With PBEsol on HSE06 geometries, we obtain for interstitial C (charge 0; 0.9 Å into the 4H-SiC from the interface; nearest its centre are C at 0.0 Å, C at 1.4 Å and C at 1.5 Å) in a stack of SiO₂ film on (11̄00)-oriented 4H-SiC (remark: atoms' shifts narrowly missed their lab check; one small model of the interface; includes a wider rearrangement of the stack; atoms move off their sites) a defect-induced initial-state O 1s CLS of a single atom at 2.6 Å from the centre of the defect of -0.42 eV, a defect-induced initial-state Si 2p CLS of a single atom at 2.8 Å from the centre of the defect of 0.25 eV, a defect-induced initial-state Si 2p CLS of a single atom at 2.9 Å from the centre of the defect of 0.05 eV, a defect-induced initial-state Si 2p CLS of a single atom at 3.0 Å from the centre of the defect of 0.07 eV, a defect-induced initial-state C 1s CLS of a single atom at 3.0 Å from the centre of the defect of -0.04 eV and a defect-induced ΔE_B(Si 2p) (initial state, one atom 3.1 Å from the defect center, lower of 2 distinct values there) of 0.12 eV. Calculations on the gas-phase dissociation MnCp(CO)(PF3)⁺ → MnCp(CO) + PF3⁺ with ωB97M-V//ωB97X-D3(BJ) (remark: not checked against measurements; a ground state's spin is unsure) yield a dissociation energy at 0 K of 5.66 eV. With r2SCAN, we obtain for an In atom (bonded to 5 O; 3.72 Å from the defect) at an O vacancy holding one H (charge -1; as H on metal; the missing O was bonded to 3 In and 1 Zn; nearest metals In at 2.2 Å, In at 2.2 Å, Zn at 2.3 Å, In at 2.3 Å and In at 3.1 Å) in amorphous InZnO_x (In/Zn = 1/2) (remark: such values missed their lab check, which had only other elements; a learned potential made the glass; it may ionize in a larger cell; metals trap two of the electrons, and in HSE06 such forms are almost never as stable as charge +1) a C_Q(¹¹⁵In) of 187 MHz and a η (EFG) of 0.79. With HISS, we obtain for the V_Mg defect in MgO (magnesium oxide) (Fm3̄m, No. 225) (net spin moment: 2 μB for charge 0, 1 μB for charge -1) (remark: the carrier changes its orbital on the way; such barriers missed their lab check, and real ones can be far lower) an E_b (Marcus), hole capture, q = -1 of 0.01 eV. Calculations on Al on Hf's site next to Ti on Hf's site in HfO2 (Pca21) (in its lowest form at each charge) with r2SCAN (remark: the pair may not be bound; not checked against measurements) yield a (−2/−3) charge transition level above the VBM of 4.46 eV, a pressure coefficient of ε(-2/-3) − E_V of 20 meV/GPa and a pressure coefficient of the energy separation from the (-2/-3) level up to the CBM of -9 meV/GPa. Calculations on a surface Cu atom (bonded to H and 7 Cu; 0.1 Å above the adsorbate-free surface's top heavy atom) beside the adsorbed product of the step SiH4 → SiH3* + H* on adsorbate-free Cu (110) facet (surface coverage 0.93 nm⁻²) with r²SCAN ΔSCF on r²SCAN+rVV10 geometries (remark: its lab check passed, but had no case like this; the product may have lower forms) yield an E_B(Cu 2p3/2) (E_F = 0, calibrated to one experimental line) of 932.58 eV, a Cu 2p3/2 chemical shift referenced to the substrate's own Cu 2p3/2 line of -0.22 eV, a Cu 2p3/2 initial-state shift vs. the substrate line of -0.32 eV and a relaxation contribution to the Cu 2p3/2 chemical shift with respect to the substrate peak of 0.10 eV. With HSE06, we obtain for Zn_Si–Coᵢ in diamond cubic silicon (charge 0, spin 1/2, about Cs symmetry, nucleus: Si with 4 Si at 2.33 to 2.39 Å and 1 Co at 2.46 Å, 2.46 Å from the atom with the most spin) (remark: the ground state is unsure; may be spin-contaminated) an integrated spin magnetization in the atom's Voronoi volume of 0.001 electrons, a local s-channel spin population (PAW-sphere projection) of 0.002 electrons, a PAW-sphere p spin population of the atom of 0.011 electrons and an atomic d spin population ρ_d (PAW sphere) of -0.007 electrons. With r2SCAN, we obtain for a Zn atom (bonded to 4 O; 2.99 Å from the defect) at interstitial H (charge +1; as a hydroxyl; nearest metals Zn at 2.4 Å, Ga at 2.4 Å, Zn at 2.4 Å, Ga at 2.6 Å and Zn at 3.0 Å) in amorphous GaZnO_x (Ga/Zn = 1/1) (remark: such values missed their lab check; a learned potential made the glass) a zinc-67 quadrupolar coupling C_Q of 5.4 MHz and a η (EFG) of 0.80. With optB88-vdW//rev-vdW-DF2, we obtain for the reaction Ni(CH3CH(CH2)CH3)Cl* → Ni(CH3C(CH2)CH3)Cl* + H* on Al-terminated Ni2Al3(10-11) (remark: this method puts whole depositions too far uphill) a reaction energy with each species adsorbed separately of -0.11 eV. With r2SCAN, we obtain for an O atom (bonded to 3 Ga; 3.29 Å from the defect) at an O vacancy (charge +2; the missing O was bonded to 3 Ga; nearest metals Ga at 1.7 Å, Ga at 2.1 Å, Ga at 2.8 Å, Ga at 3.1 Å and Ga at 3.6 Å) in amorphous Ga₂O₃ (a-Ga₂O₃) (remark: not checked against measurements; a learned potential made the glass; includes a lasting rearrangement of the glass; without the cell's charged background, about 0.2 eV higher per unit of positive charge; with the core hole its sign may differ) an initial-state ΔBE(O 1s) vs. the O mean in the defect-free film of 1.42 eV and a ΔE_B(O 1s, initial state) with respect to the same site in the defect-free cell of 0.37 eV. With HSE06 + one-dimensional multiphonon theory, we obtain for N on O's site in rutile SnO2 (P42/mnm) (net spin 0 μB at charge +5 and 1 μB at charge +4) (remark: it has rearranged away from the named sites; the same atoms are lower as another defect; an unsure charge correction; from an extrapolated curve; other routes probably dominate; such values missed their lab check badly, and real capture can be far faster) an electron capture cross-section σ_n at 300 K via direct multiphonon emission, defect charge q = +5 before capture of 2.9e-17 cm², an electron capture cross-section σ_n at 150 K via direct multiphonon emission, defect charge q = +5 before capture of 1.4e-17 cm², an electron capture cross-section σ_n at 450 K via direct multiphonon emission, defect charge q = +5 before capture of 5.2e-17 cm², an electron capture coefficient C_n at 300 K by direct multiphonon capture, initial charge state +5 of 7.1e-10 cm³/s and an activation energy of the electron capture cross-section near 300 K, charge state +5 of 0.04 eV. With HSE06-D3(BJ)//r²SCAN+rVV10, we obtain for the etch step *Al + *NH2 + HF(g) → *Al-F + NH3(g) (HF turning NH2 into NH3; once the site has reacted with 1 HF) on AlN(101̄0) surface passivated with one fluorine atom on every top-layer aluminum and one hydrogen atom on every top-layer nitrogen (supercell cross-section 0.93 nm²) (remark: the saddle covers only a later part of the step) a calculated band gap of the thin slab at the transition state, including surface states of 5.46 eV.